Calculations on Pd$_{Rh}$ in cubic TiRh$_{3}$ intermetallic in Pm$\bar{3}$m (1 out of 24) with rev-vdW-DF2 yield a density of states N(E) averaged over approximately E$_{F}$ ± 0.4 eV of 0.860 states/eV per atom.
With HSE06, we obtain for Li$_{Pd}$ (site 6 of 7) in triclinic palladium boride Pd$_{13}$B$_{2}$ in P$\bar{1}$ (1 out of 26) a density of states N(E) averaged over approximately E$_{F}$ ± 0.4 eV of 0.424 states/eV per atom.
Calculations on cubic indium copper antimonide InCuSb in F$\bar{4}$3m with BEEF-vdW (remark: doubtful) yield a density of states N(E) averaged over approximately E$_{F}$ ± 0.4 eV of 0.482 states/eV per atom.
With PBEsol, we obtain for Ni$_{As}$ (site 1 of 2) in hexagonal Sc$_{4}$As$_{3}$Te in P6$_{3}$/mmc (1 out of 18) a density of states N(E) averaged over approximately E$_{F}$ ± 0.4 eV of 0.354 states/eV per atom.
With r²SCAN, we obtain for In$_{i}^{0}$ in rhombohedral scandium indium nitride Sc$_{2}$InN in R$\bar{3}$m (28 atoms per supercell) a density of states N(E) averaged over approximately E$_{F}$ ± 0.4 eV of 0.405 states/eV per atom.
Calculations on Si$_{C}$ in 211 MAX phase vanadium aluminum carbide (1 out of 8) with HSE06 yield a density of states N(E) averaged over approximately E$_{F}$ ± 0.4 eV of 0.445 states/eV per atom.
With r²SCAN, we obtain for Zn$_{Al}$ in cubic Al$_{2}$La$_{6}$NO in Fm$\bar{3}$m (1 out of 8) a density of states N(E) averaged over approximately E$_{F}$ ± 0.4 eV of 0.559 states/eV per atom.
Calculations on Va$_{Cu}^{0}$ (6-fold site) in rhombohedral Ag$_{7}$Cu$_{3}$ intermetallic in R$\bar{3}$m (40 atoms per supercell) with PBEsol yield a density of states N(E) averaged over approximately E$_{F}$ ± 0.4 eV of 0.280 states/eV per atom.
Calculations on a neutral Pd vacancy in PdAl5 in I4/mcm (48-atom cell) with PBEsol yield a density of states N(E) averaged over approximately E$_{F}$ ± 0.4 eV of 0.305 states/eV per atom.
Calculations on trigonal tantalum niobium molybdenum phosphide TaNbMo$_{2}$P$_{4}$ in P3m1 with r²SCAN yield a density of states N(E) averaged over approximately E$_{F}$ ± 0.4 eV of 0.389 states/eV per atom.
Calculations on monoclinic La$_{4}$Pd$_{4}$ZnSn$_{3}$ intermetallic in Pm with r2SCAN+SOC yield a density of states N(E) averaged over approximately E$_{F}$ ± 0.4 eV of 0.562 states/eV per atom.
Calculations on N$_{C}$ in a sheet of Nb$_{2}$CSe$_{2}$ (1 out of 9) with HISS (remark: doubtful: the cells may differ in a second way, such as a distortion that only some of them made, so their differences needn't come from the stated change) yield a density of states N(E) averaged over approximately E$_{F}$ ± 0.4 eV of 0.133 states/eV per atom.